With r²SCAN, we obtain for FeSi-type RhGe a reflectance at 450 nm of 54 %, a reflectance at 550 nm of 55 %, a reflectance at 633 nm of 46 % and a reflectance at 650 nm of 46 %.
With r²SCAN, we obtain for MnPdAu2 (P4/mmm) a reflectance at 450 nm of 48 %, a reflectance at 550 nm of 53 %, a reflectance at 633 nm of 56 % and a reflectance at 650 nm of 56 %.
Calculations on Nb5Al2Sb (I4/mcm) with r²SCAN yield a reflectance at 450 nm of 51 %, a reflectance at 550 nm of 51 %, a reflectance at 633 nm of 52 % and a reflectance at 650 nm of 52 %.
With r²SCAN, we obtain for monoclinic TiZr3Mg (No. 12) a reflectance at 450 nm of 59 %, a reflectance at 550 nm of 59 %, a reflectance at 633 nm of 60 % and a reflectance at 650 nm of 61 %.
Calculations on orthorhombic Zn3IrSr4 (No. 25) with r²SCAN yield a reflectance at 450 nm of 48 %, a reflectance at 550 nm of 53 %, a reflectance at 633 nm of 54 % and a reflectance at 650 nm of 55 %.
Calculations on cubic InPtCoZr (No. 216) with r²SCAN yield a reflectance at 450 nm of 47 %, a reflectance at 550 nm of 48 %, a reflectance at 633 nm of 46 % and a reflectance at 650 nm of 46 %.
Calculations on tetragonal In2AgPt9 (No. 123) with r²SCAN yield a reflectance at 450 nm of 59 %, a reflectance at 550 nm of 66 %, a reflectance at 633 nm of 67 % and a reflectance at 650 nm of 66 %.
With r²SCAN, we obtain for orthorhombic Zn5Ag5Ca2 (No. 47) a reflectance at 450 nm of 66 %, a reflectance at 550 nm of 76 %, a reflectance at 633 nm of 79 % and a reflectance at 650 nm of 80 %.